A substitutional Sc impurity at the Pt site in Pt2Sn3 [P63/mmc] (25% Sc-doped) was studied in r2SCAN, where its lattice constant a equals 4.355 Å, its lattice constant c equals 13.85 Å, its mean distance from the doped site to its 8 nearest neighbours equals 3.020 Å and its change in volume per atom equals 5.296 %.
A substitutional Si impurity at the vanadium site (12-fold site) in V5Se4 [I4/m] (substituted fraction x = 1/15) was studied in r2SCAN, where its lattice constant a equals 9.400 Å, its lattice constant c equals 3.439 Å, its mean distance from the doped site to its 12 nearest neighbours equals 2.618 Å and its change in volume per atom equals 5.950 %.
Within PBEsol, a substitutional Co impurity at the Ge site in A15 Mo3Ge (substituted fraction x = 1/8) is found to have a lattice constant a of 4.898 Å, a mean distance from the doped site to its 12 nearest neighbours of 2.706 Å and a change in volume per atom of -0.590 %.
Within r2SCAN, SrLaCo2O5 [P4/mmm] is found to have a lattice constant a of 3.916 Å, a lattice constant c of 7.421 Å, a density of 6.194 g/cm³, a mean distance to the nearest neighbour of 2.082 Å and a mean distance from Sr to its 12 nearest neighbours of 2.854 Å.
A substitutional Pd impurity at the Ni site in CoNi2Au3Sn6 [C2/m] (25% Pd-doped) was studied in r2SCAN, where its lattice constant a equals 12.84 Å, its lattice constant b equals 4.141 Å, its lattice constant c equals 8.927 Å, its mean distance from the doped site to its 8 nearest neighbours equals 2.718 Å and its change in volume per atom equals 1.558 %.
Ru2CoNiAl4 [I4/mmm] was studied in r2SCAN, where its lattice constant a equals 4.165 Å, its lattice constant c equals 11.50 Å, its density equals 7.120 g/cm³, its mean distance to the nearest neighbour equals 2.526 Å and its shortest distance between two atoms equals 2.522 Å.
A substitutional Cl impurity at the S site (next to 3 Ti) in TiPtS4 [P-3m1] (substituted fraction x = 1/16) was studied in r²SCAN+D3(BJ), where its lattice constant a equals 3.480 Å, its lattice constant c equals 11.03 Å, its mean distance from the doped site to its 3 nearest neighbours equals 2.553 Å and its change in volume per atom equals 0.810 %.
A substitutional Ti impurity at the Ta site in Ta2Nb2Ru [I4/mmm] (substituted fraction x = 1/10) was studied in r2SCAN, where its lattice constant a equals 3.207 Å, its lattice constant c equals 16.43 Å, its mean distance from the doped site to its 14 nearest neighbours equals 2.977 Å and its change in volume per atom equals -0.445 %.